Calculated properties

1. silver monoiodide [P63mc, #186], neutral Va_I (site 1 of 2), 32-atom cell: r2SCAN+D3(BJ) average displacement of first-nearest-neighbor atoms away from the defect site -0.181 Å, largest displacement of a host atom 0.254 Å
2. SnSiGe2 [Pm, #6], neutral Va_Ge (next to 2 Si and 2 Sn), 32-atom cell: DFT-r2SCAN average displacement of first-nearest-neighbor atoms away from the defect site -0.410 Å, largest displacement of a host atom 0.500 Å
3. In3Ga3S2Se4 [P3m1], neutral S vacancy (site 1 of 2), 36-atom cell: rVV10 average displacement of first-nearest-neighbor atoms away from the defect site 0.439 Å, largest displacement of a host atom 2.169 Å
4. In2GaAs3 [Pm], neutral In-on-Ga antisite (site 1 of 2), 24-atom cell: DFT-r2SCAN average displacement of first-nearest-neighbor atoms away from the defect site 0.121 Å, largest displacement of a host atom 0.131 Å
5. TiV3C2P2 [P3m1, #156], neutral Va_V (site 2 of 3), 32-atom cell: DFT-r2SCAN average displacement of first-nearest-neighbor atoms away from the defect site 0.011 Å, largest displacement of a host atom 0.070 Å
6. H3CuZnO3Cl [P21/m, #11], neutral Va_O (site 1 of 2), 36-atom cell: DFT-r2SCAN average displacement of first-nearest-neighbor atoms away from the defect site -1.165 Å, largest displacement of a host atom 1.316 Å
7. TaNbRu4Rh2 [Pmm2, #25], neutral Va_Ru (site 1 of 4), 32-atom cell: DFT-r2SCAN average displacement of first-nearest-neighbor atoms away from the defect site -0.019 Å, largest displacement of a host atom 0.037 Å
8. Hf3ZrS7Se [P3m1], neutral S vacancy (site 3 of 7), 36-atom cell: r2SCAN+D3(BJ) average displacement of first-nearest-neighbor atoms away from the defect site 0.342 Å, largest displacement of a host atom 0.357 Å
9. Ba2Bi [I4/mmm, #139], neutral Va_Bi, 30-atom cell: DFT-r2SCAN average displacement of first-nearest-neighbor atoms away from the defect site 0.099 Å, largest displacement of a host atom 0.152 Å
10. MnRu5Al4 [P4/mmm, #123], neutral Va_Ru (site 2 of 3), 40-atom cell: DFT-r2SCAN (remark: doubtful) average displacement of first-nearest-neighbor atoms away from the defect site -0.020 Å, largest displacement of a host atom 0.054 Å
11. TiPtPd [Pnma, #62], neutral Va_Pt, 24-atom cell: DFT-r2SCAN average displacement of first-nearest-neighbor atoms away from the defect site -0.053 Å, largest displacement of a host atom 0.244 Å
12. Y6GaSn2 [P-62m, #189], neutral Ga_Sn, 27-atom cell: DFT-r2SCAN average displacement of first-nearest-neighbor atoms away from the defect site -0.054 Å, largest displacement of a host atom 0.098 Å
13. CdHg2Zn3Se6 [Pmm2, #25], neutral Cd_Hg (site 1 of 2), 24-atom cell: DFT-r2SCAN average displacement of first-nearest-neighbor atoms away from the defect site -0.020 Å, largest displacement of a host atom 0.023 Å
14. MnPt5 [C2/m], neutral Pt-on-Mn antisite, 36-atom cell: DFT-PBEsol average displacement of first-nearest-neighbor atoms away from the defect site 0.029 Å, largest displacement of a host atom 0.047 Å
15. Sr3Sn4Sb [I4/mcm, #140], neutral Va_Sr (11-fold site), 32-atom cell: DFT-PBEsol average displacement of first-nearest-neighbor atoms away from the defect site -0.382 Å, largest displacement of a host atom 1.565 Å
16. Hf4GaSnN2 [P-6m2, #187], neutral Hf_Ga, 32-atom cell: DFT-r2SCAN average displacement of first-nearest-neighbor atoms away from the defect site 0.040 Å, largest displacement of a host atom 0.145 Å
17. La5Rh2Bi [Fmmm, #69], neutral Rh_Bi, 32-atom cell: DFT-r2SCAN average displacement of first-nearest-neighbor atoms away from the defect site -0.147 Å, largest displacement of a host atom 0.332 Å
18. TaVW4Mo2 [P-4m2], neutral Ta-on-V antisite, 32-atom cell: DFT-r2SCAN average displacement of first-nearest-neighbor atoms away from the defect site 0.031 Å, largest displacement of a host atom 0.033 Å
19. Ta2RhC [R-3m, #166], neutral Va_Rh, 28-atom cell: DFT-r2SCAN average displacement of first-nearest-neighbor atoms away from the defect site -0.003 Å, largest displacement of a host atom 0.028 Å
20. Sr2AgGeSi2 [Fmmm, #69], neutral Va_Sr (next to 2 Ag, 2 Ge and 8 Si), 24-atom cell: DFT-r2SCAN average displacement of first-nearest-neighbor atoms away from the defect site 0.007 Å, largest displacement of a host atom 0.055 Å
21. Ba3Zr2TaO9 [P-3m1, #164], neutral Zr_Ba (site 2 of 2), 30-atom cell: DFT-r2SCAN average displacement of first-nearest-neighbor atoms away from the defect site 0.003 Å, largest displacement of a host atom 0.737 Å
22. Na2UF6 [P321], neutral U-on-Na antisite, 27-atom cell: DFT-PBEsol average displacement of first-nearest-neighbor atoms away from the defect site -0.075 Å, largest displacement of a host atom 0.321 Å
23. YPtAu2 [I-4m2, #119], neutral Pt_Y, 36-atom cell: DFT-r2SCAN average displacement of first-nearest-neighbor atoms away from the defect site -0.051 Å, largest displacement of a host atom 0.099 Å
24. rhombohedral sodium metaniobate [R3c, #161], neutral Va_O, 40-atom cell: DFT-r2SCAN average displacement of first-nearest-neighbor atoms away from the defect site 0.102 Å
25. Ga3PSb2 [R3], neutral Ga-on-Sb antisite (site 2 of 2), 24-atom cell: DFT-r2SCAN average displacement of first-nearest-neighbor atoms away from the defect site -0.187 Å, largest displacement of a host atom 0.208 Å
26. Y3Ru2Ni [P4/mmm, #123], neutral Va_Y (14-fold site), 24-atom cell: DFT-r2SCAN average displacement of first-nearest-neighbor atoms away from the defect site -0.013 Å, largest displacement of a host atom 0.288 Å
27. TaMo4Si3 [C2/c, #15], neutral Va_Mo, 32-atom cell: DFT-r2SCAN average displacement of first-nearest-neighbor atoms away from the defect site -0.026 Å, largest displacement of a host atom 0.166 Å
28. Cr4NiGaS8 [F-43m, #216], neutral Ni_Cr, 28-atom cell: DFT-PBEsol average displacement of first-nearest-neighbor atoms away from the defect site -0.035 Å, largest displacement of a host atom 0.059 Å
29. Ca2HfPt4Ga3 [P-4m2, #115], neutral Hf_Pt (site 1 of 3), 30-atom cell: DFT-r2SCAN average displacement of first-nearest-neighbor atoms away from the defect site 0.162 Å, largest displacement of a host atom 0.183 Å
30. NbIrCu4 [F-43m, #216], neutral Nb_Cu, 24-atom cell: DFT-r2SCAN average displacement of first-nearest-neighbor atoms away from the defect site 0.071 Å, largest displacement of a host atom 0.087 Å
31. Pb5SSe3Te [Cm, #8], neutral Pb_Se (site 1 of 3), 30-atom cell: DFT-r2SCAN average displacement of first-nearest-neighbor atoms away from the defect site 0.065 Å, largest displacement of a host atom 0.105 Å
32. SnGe3Si [Cm], neutral Ge-on-Si antisite (site 2 of 2), 30-atom cell: DFT-r2SCAN average displacement of first-nearest-neighbor atoms away from the defect site 0.042 Å, largest displacement of a host atom 0.043 Å